Simulation summary

When the transition state of the gas-phase ligand exchange Pt(acac)2 + Al(CH3)2Cl → Pt(acac)Cl + Al(acac)(CH3)2 (singlet path, step 1 of 2; acac: acetylacetonate) is calculated with ωB97X-D3(BJ), the platinum–oxygen distance for the bond that the reaction cleaves is 2.01 Å, the Pt–O Mayer BO (bond cleaved in the reaction) is 0.64, the aluminum–chlorine distance for the bond that the reaction cleaves is 2.21 Å, the Al–Cl Mayer BO (bond cleaved in the reaction) is 0.80, the Pt-Cl bond distance (bond that forms during the reaction) is 2.73 Å and the MBO of the Pt–Cl bond that forms in the reaction is 0.31.